Computed values

DFT-r2SCAN gives an adatom of silicon on the CuAl₂-type Hf₂Si(101) surface terminated by both Hf and Si atoms (lowest-energy termination, no surface reconstruction) (remark: not checked against measurements; may include the magnetism of the slab's underside; this ideal face wouldn't be stable in equilibrium) a ΔEf^eff vs. stoichiometric bulk at 300 °C of -1.06 eV.
DFT-r2SCAN gives the Al adatom on Al-terminated L12 Al3Lu(110) (lowest-energy termination, no surface reconstruction) (remark: not checked against measurements; this ideal face wouldn't be stable in equilibrium) a ΔEf^eff vs. stoichiometric bulk at 300 °C of 0.10 eV.
RPBE gives Hf–Si vacancy pair in hafnium monosilicide (HfSi) (space group Pnma) (remark: the same calculation in r2SCAN missed its lab check on diffusion in compounds) an E_f,eff (300 °C, stoichiometric composition) of 3.44 eV.
DFT-PBEsol predicts that the Si self-interstitial in ditantalum silicide (Ta₂Si) (space group I4/mcm) (remark: not checked against measurements) has an E_f,eff (300 °C, stoichiometric composition) of 5.15 eV.
DFT-PBEsol gives the Ni self-interstitial in nickel monosilicide (NiSi) (space group Pnma) (remark: not checked against measurements) an E_f,eff (300 °C, stoichiometric composition) of 1.31 eV.
RPBE gives a vacant Sc site at the Al-terminated (111) surface of C15-phase Al₂Sc (lowest-energy termination, no surface reconstruction) (remark: not checked against measurements) a ΔEf^eff vs. stoichiometric bulk at 300 °C of 2.30 eV.
DFT-r2SCAN predicts that the Ca self-interstitial in Al₄Ca (space group I4/mmm) (remark: not checked against measurements) has an E_f,eff (300 °C, stoichiometric composition) of 3.89 eV.
RPBE predicts that the rhodium monovacancy on the mixed rhodium–silicon termination of MnP-type RhSi(010) (non-reconstructed surface) (remark: not checked against measurements) has a ΔEf^eff vs. stoichiometric bulk at 300 °C of 0.73 eV.
RPBE predicts that the Al vacancy on Al-terminated D513 Ni2Al3(10-10) (lowest-energy termination, no surface reconstruction) (remark: not checked against measurements) has a ΔEf^eff vs. stoichiometric bulk at 300 °C of 0.62 eV.
DFT-PBEsol predicts that the Ta vacancy in tantalum trialuminide (Al₃Ta) (space group I4/mmm) (tetragonal D0_22-ordered, space group I4/mmm (No. 139)) (remark: the same calculation in r2SCAN missed its lab check on diffusion in compounds) has an E_f,eff (300 °C, stoichiometric composition) of 1.29 eV.
DFT-r2SCAN predicts that the Al adatom on Al-terminated θ-CuAl2(211) (ideal cut, lowest-energy termination) (remark: not checked against measurements; this ideal face wouldn't be stable in equilibrium) has a ΔEf^eff vs. stoichiometric bulk at 300 °C of 0.14 eV.
DFT-PBEsol gives the Rh adatom on Rh-terminated Pnma Rh2Si(100) (lowest-energy termination, no surface reconstruction) (remark: not checked against measurements) a ΔEf^eff vs. stoichiometric bulk at 300 °C of 0.56 eV.
DFT-PBEsol gives the V adatom on Si-terminated C40 VSi2(10-10) (top atoms shifted to the lowest form found in the cut's own cell) (remark: not checked against measurements; its lowest form is Si vacancy plus Si adatom plus V adatom; uses lower magnetic states in which it wasn't relaxed; this form of the face wouldn't be stable in equilibrium) a ΔEf^eff vs. stoichiometric bulk at 300 °C of 0.72 eV.
DFT-r2SCAN gives the Co vacancy in cobalt disilicide (CoSi₂) (space group Fm3̄m) (remark: this method missed its lab check on diffusion in compounds) an E_f,eff (300 °C, stoichiometric composition) of 0.82 eV.
RPBE gives Co on Si's site paired with one Si vacancy in CoSi (space group P213) (remark: the same calculation in r2SCAN missed its lab check on diffusion in compounds; uses lower magnetic states in which it wasn't relaxed) an E_f,eff (300 °C, stoichiometric composition) of 2.56 eV.
RPBE predicts that the Zr vacancy on Al-terminated L12 Al3Zr(110) (lowest-energy termination, no surface reconstruction) (remark: not checked against measurements) has a ΔEf^eff vs. stoichiometric bulk at 300 °C of 1.27 eV.